Computed values

According to PET-OMat-S (machine-learned potential), GaFe₂N (P2₁, monoclinic) (remark: without LO-TO splitting) has a maximum zone-center phonon frequency (no LO-TO splitting) of 626 1/cm.